compound; space group; system; theory; remark; result; experiment
rock-salt InSb; #225; -; DFT (PBEsol); -; "lattice constant a 6.039 Å; density 7.136 g/cm³; mean distance to the nearest neighbour 3.019 Å; shortest distance from In to its first shell of neighbours 3.019 Å; longest distance from In to its first shell of neighbours 3.019 Å"; InSb (cubic, F-43m): density = 5.775 g/cm³ (300 K)
ZrTiTe4; -; sheet; DFT (PBEsol); -; "lattice constant a 3.759 Å; lattice constant b 6.598 Å; mean distance to the nearest neighbour 2.785 Å; height between the outermost atoms 3.608 Å; shortest distance from Zr to its first shell of neighbours 2.856 Å; longest distance from Zr to its first shell of neighbours 2.863 Å"; -
SrHfO₃ (strontium hafnium oxide); #99; -; DFT (PBEsol); -; "lattice constant a 4.094 Å; lattice constant c 4.104 Å; density 7.583 g/cm³; mean distance to the nearest neighbour 2.185 Å; shortest distance from Hf to another atom 2.024 Å"; SrHfO3 (perovskite): density = 7.74 g/cm³ (from unit-cell volume)
CoAgAl intermetallic; #156; -; PET-OMat-S (machine-learned potential); -; "elastic constant C44 37.19 GPa; Poisson's ratio (Hill average) 0.337; longitudinal speed of sound in a polycrystal 4.707 km/s; transverse speed of sound in a polycrystal 2.333 km/s; elastic Debye temperature 319.9 K"; -
MoS₂ (molybdenum sulfide); -; 2D sheet, uniaxial ΔL/L_0 = +1.6% along the in-plane direction orthogonal to a shortest lattice vector; GFN1-xTB (tight binding); -; "energy relative to the unstrained cell 1.891 meV/atom; uniaxial stress, positive in tension 1.199 N/m"; -
CdZnSe2; P3m1; -2% uniaxial strain along [1-100]; Stillinger-Weber (force field); -; "energy relative to the unstrained cell 2.840 meV/atom; uniaxial stress, positive in tension -1.790 GPa"; -
HfZr₂In intermetallic; #225; -; r2SCAN+rVV10; -; "density of states within about 0.2 eV of the Fermi level 1.454 states/eV per atom; mean Fermi velocity 2.247 10⁵ m/s"; -
Mg₄VN₄ (magnesium vanadium nitride); #215; biaxially strained by +1.2% in the (001) plane; DFT (PBEsol); -; "density 3.060 g/cm³; mean distance to the nearest neighbour 2.055 Å; shortest distance from N to its first shell of neighbours 2.005 Å; longest distance from N to its first shell of neighbours 2.155 Å; strain normal to the (001) plane -0.720 %"; -
MgSnGe₂N₄; #8; -; DFT (PBEsol); -; hole mass (harmonic mean over directions) 0.796 m_e; -
Sn₂GeTe₃; #164; biaxially strained by +2% in the (112̄0) plane; r2SCAN meta-GGA; -; mean in-plane stress, positive in tension 1.854 GPa; -
MgI2; -; sheet; DFT (PBEsol); -; ionization potential 6.38 eV; -
ordered GeS₀.₅Se₀.₅; -; 2D sheet, strained +1% along both in-plane axes; PET-OMat-S (machine-learned potential); doubtful: it relaxed to a cell whose proportions differ from the given one's by over 8%; lowest optical phonon at the zone centre (negative if imaginary) 74.51 cm⁻¹; -